Calculations on gaseous Sr(dmae)2 (dmae: 2-dimethylaminoethoxo) with PBE0-D3(BJ) yield a Sr-O distance (centre to ligand) of 2.246 Å, a Sr-N distance (centre to ligand) of 2.700 Å, an intrinsic atomic orbital charge on the central Sr of 1.84 e and a Bader charge on the central Sr of 1.60 e.